Simulation summary

GaSc5N6 (space group C2/m, no. 12) / r²SCAN / V/N: 11 A^3/atom
ordered TiSi0.75Ge0.25 (space group P2/m, no. 10), biaxial ε∥ = -1%, (100) plane / PBE / V/N: 15 A^3/atom